DFT results

* bare W(110) versus amorphous Si₃N₄ with surface densities of 4.3 nm⁻² NH₂ and 4.3 nm⁻² NH, initial uptake of HfCl4 after the inhibitor acetylacetone (enol) (100 Pa; a layer with a one-molecule gap in each cell wherever it stays), under 10 Pa of precursor: transition-state theory on r²SCAN+rVV10 (no better than guessing on published processes) (remark: this method missed its lab check on sticking probabilities; first steps on ideal surfaces, not a film's selectivity; one patch of a glass that a learned potential made; the slab has a lower form; this approach missed its lab check on selectivity; uptake on Si3N4 may be too high; uptake on W(110) may be too high) log10 uptake rate on W(110) minus log10 uptake rate on Si₃N₄ at 150 °C 0.0, log10 uptake rate on W(110) minus log10 uptake rate on Si₃N₄ at 250 °C 0.0, log10 uptake rate on W(110) minus log10 uptake rate on Si₃N₄ at 350 °C 0.0
* the aqueous cleavage of the W-O bond of WO2(OH)-OWO2OH (a cluster model of WO3) by water (helped by NH3), 3 further explicit waters, etchant at 1 mol/L, hydrolysis: PBE0-D3(BJ)/SMD//B3LYP-D4 (remark: this method missed its lab check; includes the metal's uptake of water; the metal may hold too few waters; forms with a further bridge, which can be much lower, were left out) Gibbs free energy of the reactant complex relative to the separated reactants at 25 °C -83.4 kJ/mol, relative Gibbs free energy of the W–O cleavage TS at 25 °C (separated reactants = 0) -46.5 kJ/mol, relative free energy of the product complex (PC) at 25 °C, with the sum of the isolated reactants set to zero -63.9 kJ/mol